Computed values

compound & space group & system & functional & remark & result \\
\hline
amorphous SiO$_2$ surface at a coverage of 4.1 OH per nm² & - & Cl atom (in a molecule with no bond to the surface; bonded to W; one of 6 alike) of intact adsorbed WCl6, adsorbed at a surface density of 0.69 × 10¹⁴ per cm² & r²SCAN ΔSCF on r²SCAN+rVV10 geometries & not checked against measurements; one small patch, and a learned potential made the glass; the surface is metastable, as it has a lower form; less sure, as electrons probably drifted into a level that the hole pulls down & core-level Cl 2p3/2 binding-energy shift (relative to Cl bonded to W in gaseous WCl6) -0.41 eV; final-state (screening) part of the Cl 2p3/2 shift (relative to Cl bonded to W in gaseous WCl6) -0.70 eV \\
fluorinated monoclinic HfO$_2$(-111) with a surface F density of 18.3 × 10¹⁴ cm⁻² & - & I atom (bonded to Hf; one of 3 alike) of intact adsorbed HfI4, adsorbed at a surface density of 0.76 × 10¹⁴ per cm² & PBEsol ΔSCF on r²SCAN+rVV10 geometries & not checked against measurements; the surface is metastable, as it has a lower form; at best metastable, as a reacted form is lower; a bond of the surface opens & core-level I 3d5/2 binding-energy shift (relative to I bonded to Hf in gaseous HfI4) -1.13 eV \\
gas-phase dissociative electron attachment e⁻ + Cu(acac)(PMe3) → Cu(acac)⁻ + PMe3 & - & acac: acetylacetonato & PBE0-D3(BJ)//ωB97X-D3(BJ) & not checked against measurements & thermochemical threshold energy at 0 K 1.46 eV \\
transfer of one hydrogen atom from CH$_3$CH$_2$OH* to the surface, leaving CH$_3$CH$_2$O*, on Ir(111) initially covered with 1.9 EtCp groups/nm² & - & surface cell area 1.61 nm² & harmonic transition-state theory on optB88-vdW//rev-vdW-DF2 & the same calculation in rev-vdW-DF2 missed its lab check on clean surfaces' barriers & log10 of the forward rate constant in s⁻¹ (200 °C) 5.0; log10 of the forward rate constant in s⁻¹ (300 °C) 6.1; log10 of the forward rate constant in s⁻¹ (400 °C) 6.9; log10 of the backward rate constant in s⁻¹ (300 °C, per site at unit coverages) 8.6 \\
α-aluminium oxide & R-3c & tantalum dopant on an aluminum site (TaAl), total spin moment of 1 μB in the +1 charge state and 2 μB in the 0 charge state & DD-r²SCAN & - & transition level above valence band (+1/0) 6.47 eV; transition level below conduction band (+1/0) 3.68 eV \\
F_O in amorphous In-Ga-Zn-O (In:Ga:Zn = 1:3:6) & - & O site originally coordinated by Ga (1.87 Å) and three Zn (1.97, 2.05 and 2.05 Å) & DD-PBE0 & a learned potential made the glass; not checked against measurements; one site in one model; includes a lasting rearrangement of the glass & Fermi level, counted upwards from the conduction band minimum, at which the ion takes two electrons and parts into a neutral O vacancy and a distant ion (charge +1) 0.06 eV \\